Simulation summary

Al4GaInAs6 (space group C222) by GGA-PBEsol → atomic volume 24 A^3/atom
In5Ga3P3Sb5 (space group Pm) by r²SCAN → average nearest-neighbor distance around Ga (CN = 4) 2.590 Å
GaB4P5 (space group Cm), Te atom occupying a P lattice site (Te_P) (site 3 of 5), 1 of 15 replaced by GGA-PBE → lattice parameter a 11.24 Å, unit-cell edge length b 3.355 Å, c 8.311 Å, average distance from the impurity site to the 4 nearest atoms 2.282 Å, volume change per atom 3.081 %
TiSi (titanium monosilicide) (space group Cmmm), (010) facet, film 10.5 angstroms in thickness by revPBE → work function 3.5 eV
cubic barium zirconate (space group Pm-3m), N atom occupying an O lattice site (N_O), N doping level: 16.7% by GGA-PBEsol → total magnetization of the cell 1 μ_B
SrCu2O3 (space group Cmmm), N substituting for O (3-fold site), 5.56% N by GGA-PBEsol → density of states within about 0.4 eV of the Fermi energy 0.357 states/eV per atom
NbTaNaKO6 (space group Pmmm) by revPBE → formation energy -2.5 eV per atom
NiTiSi2 (001) (space group Pmmn), film 14.5 angstroms in thickness by GGA-PBEsol → density of states within about 0.2 eV of the Fermi energy 0.596 states/eV per atom
AlGa5N6 (space group P3m1), P atom occupying a N lattice site (P_N) (site 2 of 6), 1 of 24 replaced by PBE+D3 → calculated widest DOS gap near the Fermi level EF 1.303 eV, calculated highest occupied to lowest unoccupied eigenvalue gap 1.303 eV
IrK4O4 (100) (space group I4/m), film 7.8 angstroms in thickness by PW91 → electron affinity 0.9 eV
Ge3Si (space group P-4m2), neutral Ge vacancy (next to 4 Ge), 32-atom cell, Ge-rich by PET-OMat-S (machine-learned potential) → E_form 2.5 eV
GaInTe5 (100) (space group I-4), film 15.9 angstroms in thickness by GGA-PBE → electron affinity 3.9 eV
Sn4ZrHfS8Se4 (space group Cm) by rev-vdW-DF2 (remark: doubtful: it includes the strain energy of another functional's geometry) → mixing energy relative to HfSn2S4Se2 and ZrSn2S4Se2 in the P3m1 structure 0.196 meV per atom
In4ZnMgO8 (space group F-43m) by r²SCAN → atomic volume 13 A^3/atom
InBP2 (11-20) (space group R3m), film 7.3 angstroms in thickness by LDA → electron affinity 4.7 eV
HfSiSe (hafnium silicon selenide) (space group P4/nmm), (100) facet, film 7.2 angstroms in thickness by LDA → electron affinity 4.8 eV
AlAgCoTi (space group P4mm), Zr atom occupying a Ti lattice site (Zr_Ti), (001)-oriented, in-plane biaxial strain of -3.6%, 1 of 8 sites doped by GGA-PBEsol → ΔE_sub 0.2 eV
InScCdO4 (11-20) (space group R3m), film 7.0 angstroms in thickness by HSE06+D3(BJ) → valence band maximum below the vacuum level 6.5 eV
wurtzite aluminum antimonide (10-10), film 11.4 angstroms in thickness by HSE06@PBE → calculated energy band gap 1.6 eV [lab value: bulk AlSb (sphalerite, F-43m): band gap = 1.58 eV (300 K, indirect)]
Ru2CoSi6 (space group Immm) by PET-OMat-S (machine-learned potential) → formation energy -0.4 eV per atom
Ge5C (space group P-1), neutral missing Ge atom (v_Ge) (site 2 of 5), supercell size: 24 atoms, chemical potential limit: Ge-rich by r²SCAN (remark: doubtful: it includes the strain energy of another functional's geometry) → E_form 2.8 eV
PdCs2I6 (100) (space group I4/mmm), film 4.6 angstroms in thickness by r²SCAN → electron affinity 4.9 eV
WC-type niobium nitride (11-20), film 5.9 angstroms in thickness by GGA-PBE → work function 4.0 eV [lab value: NbN (phase not stated): work function = 3.92 eV]
SnZnBr6 (space group R3) by PBE+D3(BJ) → formation energy -0.9 eV per atom